Calculated properties

At the CCSD(T)//PBE0-D3(BJ) level, the gas-phase reaction Sn(OMe)4 + H2O → Sn(OH)(OMe)3 + MeOH (remark: not checked against measurements; the saddle lies below the separated products; the reactants first form a complex; the barrier from the reactants' complex may be much higher) shows a HTS − ΣH(separated reactants) at 298 K, one step of -11.8 kJ mol⁻¹.

At the ωB97M-V//ωB97X-D3(BJ) level, the gas-phase abstraction NbF5 + SiCl3 → NbF4 + SiCl3F (remark: this method missed its lab check on activation energies) shows a ΔH‡ (298 K, doublet path, vs. separated reactants) of 6.5 kJ mol⁻¹.

At the ωB97M(2)//PBE0-D3(BJ) level, the gas-phase reaction SeH(OtBu) → Se + tBuOH (remark: not checked against measurements; the products need a change of spin) shows a HTS − H_reactants at 298 K, single step of 163.1 kJ mol⁻¹.

According to PW6B95-D3(BJ)//ωB97X-D3(BJ), the vapor-phase ligand metathesis of AlF3 with SiCl4 giving AlClF2 and SiCl3F (remark: not checked against measurements) has an activation enthalpy at 298 K relative to the separated reactants on the singlet surface of -0.2 kJ mol⁻¹.

At the CCSD(T)//PBE0-D3(BJ) level, the gas-phase reaction Zn(NMe2)2 + H2O → Zn(NMe2)(OH) + HNMe2 (remark: not checked against measurements; the saddle lies below the separated products; the reactants first form a complex; the barrier from the reactants' complex may be much higher) shows a HTS − ΣH(separated reactants) at 298 K, one step of -29.6 kJ mol⁻¹.

According to PBE0-D3(BJ), the gas-phase reaction InH2Et → InH3 + C2H4 (remark: not checked against measurements) has a HTS − H_reactants at 298 K, single step of 141.5 kJ mol⁻¹ and a ΔS‡ (298 K, 1 bar), one step of -19 J/(mol K).

According to ωB97M-V//PBE0-D3(BJ), the gas-phase reaction InMe2(OiPr) + H2O → InMe(OH)(OiPr) + CH4 (remark: not checked against measurements; the barrier from the reactants' complex may be much higher) has a HTS − ΣH(separated reactants) at 298 K, one step of 58.0 kJ mol⁻¹, a single-step activation free energy from separated reactants at 298 K and 1 bar of 104 kJ mol⁻¹, a single-step activation free energy from separated reactants at 500 K and 1 bar of 136 kJ mol⁻¹ and a single-step activation free energy from separated reactants at 700 K and 1 bar of 168 kJ mol⁻¹.

According to r2SCAN-D4//ωB97X-D3(BJ) (ωB97X-V for some structures), the gas-phase oxidative addition Ru(C6H6) + HCl → RuH(C6H6)Cl (remark: the same calculation in ωB97M-V missed its lab check on activation energies; spin-contaminated) has an activation enthalpy at 298 K relative to the separated reactants on the singlet surface of -20.8 kJ mol⁻¹.

According to ωB97M-V//PBE0-D3(BJ), the gas-phase reaction Sc(OtBu)3 + NH3 → Sc(NH2)(OtBu)2 + tBuOH (remark: not checked against measurements; the saddle lies below the separated products; the reactants first form a complex; the barrier from the reactants' complex may be much higher) has a HTS − ΣH(separated reactants) at 298 K, one step of -31.6 kJ mol⁻¹, a single-step activation free energy from separated reactants at 298 K and 1 bar of 24 kJ mol⁻¹, a single-step activation free energy from separated reactants at 500 K and 1 bar of 62 kJ mol⁻¹ and a single-step activation free energy from separated reactants at 700 K and 1 bar of 100 kJ mol⁻¹.

At the PBE0-D3(BJ)//ωB97X-D3(BJ) level, the abstraction BBr3(g) + CH3(g) → BBr2(g) + CH3Br(g) (remark: the same calculation in ωB97M-V missed its lab check on activation energies; the saddle lies below the separated products) shows a ΔH‡ (298 K, doublet path, vs. separated reactants) of 89.0 kJ mol⁻¹.

According to ωB97M(2)//PBE0-D3(BJ), the gas-phase reaction ZnEt2 + HF → ZnEtF + C2H6 (remark: not checked against measurements; the barrier from the reactants' complex may be much higher) has a HTS − ΣH(separated reactants) at 298 K, one step of 35.0 kJ mol⁻¹.

According to PBE0-D3(BJ), the gas-phase reaction Hf(NMe2)4 + H2O → Hf(NMe2)3(OH) + HNMe2 (remark: not checked against measurements; the reactants first form a complex; the barrier from the reactants' complex may be much higher) has a HTS − ΣH(separated reactants) at 298 K, one step of -28.4 kJ mol⁻¹ and a ΔS_act at 298 K, 1 bar (one step, reactants at infinite separation) of -164 J/(mol K).

According to RPBE//PBE0-D3(BJ), the gas-phase reaction Al(CH3)ClI → AlCl + CH3I (remark: the same calculation in ωB97M-V missed its lab check on main-group barriers) has a transition-state enthalpy relative to reactants at 298 K, one step of 343.6 kJ mol⁻¹.

At the ωB97M-V//PBE0-D3(BJ) level, the gas-phase reaction SiH3(NsBu2) + NH3 → SiH2(NH2)(NsBu2) + H2 (remark: not checked against measurements; the barrier from the reactants' complex may be much higher) shows a HTS − ΣH(separated reactants) at 298 K, one step of 152.0 kJ mol⁻¹, a single-step activation free energy from separated reactants at 298 K and 1 bar of 201 kJ mol⁻¹, a single-step activation free energy from separated reactants at 500 K and 1 bar of 235 kJ mol⁻¹ and a single-step activation free energy from separated reactants at 700 K and 1 bar of 268 kJ mol⁻¹.

According to PBE0-D3(BJ), the gas-phase reaction B(NEt2)3 → B(NHEt)(NEt2)2 + C2H4 (remark: not checked against measurements) has a HTS − H_reactants at 298 K, single step of 290.9 kJ mol⁻¹ and a ΔS‡ (298 K, 1 bar), one step of 5 J/(mol K).

At the ωB97M-V//PBE0-D3(BJ) level, the gas-phase reaction La(iPr-amd)3 + H2O → La(OH)(iPr-amd)2 + HiPr-amd (iPr-amd: N,N'-diisopropylacetamidinato) (remark: not checked against measurements; the saddle lies below the separated products; the reactants first form a complex; the barrier from the reactants' complex may be much higher) shows a HTS − ΣH(separated reactants) at 298 K, one step of -64.3 kJ mol⁻¹, a single-step activation free energy from separated reactants at 298 K and 1 bar of -13 kJ mol⁻¹, a single-step activation free energy from separated reactants at 500 K and 1 bar of 22 kJ mol⁻¹ and a single-step activation free energy from separated reactants at 700 K and 1 bar of 56 kJ mol⁻¹.